First-principles data

C10H15N3S8 in P1 was studied in optB88-vdW, where its mean electron effective mass equals 3.20 electron masses.

Within DFT-r2SCAN, Ag2 Mg2 Sb4 Sr3 in #164 is found to have a mean electron effective mass of 0.30 electron masses.

calcium astatide (CaAt2) in #164 (biaxially strained by +2% in the (0001) plane) was studied in MS1, where its mean electron effective mass equals 0.23 electron masses.

Within DFT-r2SCAN, La1 Rb1 Se2 in #166 is found to have a mean electron effective mass of 0.65 electron masses.

I2 Se1 Sr2 in #164 was studied in r²SCAN+rVV10, where its mean electron effective mass equals 0.55 electron masses.

Ba1 N4 Pb2 Sr1 Zn2 in #38 was studied in DFT-PBEsol (remark: doubtful: the gap is so narrow that the bands may be inverted), where its mean electron effective mass equals 0.20 electron masses.

Within DFT-PBEsol, Br2 Ca2 Hg1 O2 in #12 is found to have a mean electron effective mass of 0.48 electron masses.

Within HSE06+D3(BJ), C26H12S8 in #2 (remark: doubtful) is found to have a mean electron effective mass of 3.01 electron masses.

Mg1 O3 V1 in #63 (biaxially strained by +2.4% in the (100) plane) was studied in DFT-r2SCAN, where its mean electron effective mass equals 2.29 electron masses.

Within TASK, Cd2 K1 Li2 Rb1 Te4 in #21 is found to have a mean electron effective mass of 0.27 electron masses.

wurtzite cadmium selenide in #186 (+4.5% shear, axes [11-20] and [0001]) was studied in DFT-HSE06, where its mean electron effective mass equals 0.11 electron masses. In the lab, unstrained CdSe (P63mc) shows an electron mass of 0.13 m_e (mean value).

Within DFT-r2SCAN, Cd3 Se1 Te3 Zn1 in #38 is found to have a mean electron effective mass of 0.10 electron masses.

Within HSE06+D3, Bi1 Ga1 O3 in #99 is found to have a mean electron effective mass of 0.36 electron masses.

Ac2 Cd1 O4 in #139 was studied in N12 (remark: doubtful), where its mean electron effective mass equals 0.55 electron masses.

Within r²SCAN+D3(BJ), carbon disulfide (CS2) in #136 (remark: doubtful) is found to have a mean electron effective mass of 1.51 electron masses.

Within rVV10, H10 N2 Si5 Te2 in #15 (under 6 GPa pressure) is found to have a mean electron effective mass of 0.87 electron masses.